DFT results

TPSS predicts that Sr4Hf4O11 (Amm2) (remark: doubtful: it includes the strain energy of another functional's geometry) has a formation energy of -3.28 eV per atom. SCAN0 predicts that orthorhombic Al1 Ga1 S2 Te1 (No. 25) has a calculated band gap of 4.09 eV. r2SCAN predicts that La4Bi3Te (P2/c) (-1% biaxial strain in the (100) plane) has a volume of 35.9 Å³ per atom. PBEsol gives monoclinic Au1 Zn1 (No. 11) a formation energy of -0.22 eV per atom. In experiments on Au1 Zn1 (Pm-3m), the formation enthalpy is -46.1 kJ/mol (298 K).